First-principles data

r2SCAN meta-GGA gives InGaSSe2 in Cc (-1.5% isotropic strain within the (010) plane) an energy relative to the unstrained cell of 2.662 meV/atom and a mean in-plane stress, positive in tension of -1.094 GPa.
PET-MAD-S 1.6 (machine-learned potential) predicts that Al2AsSb in R3m (-0.5% uniaxial strain along [11-20]) has an energy relative to the unstrained cell of 0.147 meV/atom and a uniaxial stress, positive in tension of -0.394 GPa.
PET-MAD-S 1.6 (machine-learned potential) predicts that delafossite copper aluminum oxide in R-3m (-1% isotropic strain within the (11-20) plane) has an energy relative to the unstrained cell of 3.007 meV/atom and a mean in-plane stress, positive in tension of -4.995 GPa.
SevenNet-l3i5 (machine-learned potential) predicts that Ca2N2S in C2/c (+1.6% uniaxial deformation along [010], cell otherwise fixed) has an energy relative to the unstrained cell of 1.103 meV/atom and a uniaxial stress, positive in tension of 1.234 GPa.
DFT (PBEsol) predicts that Ga7P3As3Sb in R3m (+2.4% uniaxial strain along [0001], other dimensions held) has an energy relative to the unstrained cell of 5.630 meV/atom and a uniaxial stress, positive in tension of 3.296 GPa.
PET-MAD-S 1.6+D3(BJ) (machine-learned potential) predicts that Y3CuSnS7 in P6_3 ((0001)-plane biaxial strain: +3%, cell clamped out of plane) has an energy relative to the unstrained cell of 18.31 meV/atom and a mean in-plane stress, positive in tension of 4.361 GPa.
r²SCAN+rVV10 predicts that AtCl3 in Cmc2_1 ([100]–[001] shear strain: +5.4%) has an energy relative to the unstrained cell of 1.367 meV/atom and a shear stress of 0.263 GPa.
r²SCAN+D3(BJ)-ATM gives CdSnZn2Te4 in I-4 (-0.75% uniaxial strain along [001]) an energy relative to the unstrained cell of 0.088 meV/atom and a uniaxial stress, positive in tension of -0.112 GPa.
vdW-DF3-opt1 gives Cu2AlBSe4 in I-4 (uniaxially strained by +1.5% along [001]) an energy relative to the unstrained cell of 0.839 meV/atom and a uniaxial stress, positive in tension of 1.042 GPa.
r2SCAN meta-GGA gives InAl4P4As in R3m (+1% uniaxial strain along [1-100]) an energy relative to the unstrained cell of 0.831 meV/atom and a uniaxial stress, positive in tension of 1.216 GPa.
MACE-MPA-0+D3(BJ) (machine-learned potential) gives Ca4ZnO5 in I4 ([001]–[110] shear strain: +5.4%) an energy relative to the unstrained cell of 8.281 meV/atom and a shear stress of 3.821 GPa.
r2SCAN meta-GGA predicts that Cs2Cd2SnTe4 in C2/m (-3% uniaxial strain along [100]) has an energy relative to the unstrained cell of 3.987 meV/atom and a uniaxial stress, positive in tension of -1.107 GPa.
MACE-MPA-0 (machine-learned potential) gives Ag2AlBS4 in I-4 (-1.5% biaxial strain in the (001) plane) an energy relative to the unstrained cell of 2.168 meV/atom and a mean in-plane stress, positive in tension of -1.218 GPa.
GFN1-xTB (tight binding) predicts that Al2PAs in R-3m (+2.4% biaxial strain in the (0001) plane, other dimensions held) has an energy relative to the unstrained cell of 11.22 meV/atom and a mean in-plane stress, positive in tension of 4.176 GPa.
r2SCAN meta-GGA predicts that BeCd3S4 in P-43m (+0.5% isotropic strain within the (001) plane) has an energy relative to the unstrained cell of 0.244 meV/atom and a mean in-plane stress, positive in tension of 0.350 GPa.
r2SCAN meta-GGA predicts that Rb2TlI3 in Immm ((001)-plane biaxial strain: +1.5%, cell clamped out of plane) has an energy relative to the unstrained cell of 1.849 meV/atom and a mean in-plane stress, positive in tension of 0.395 GPa.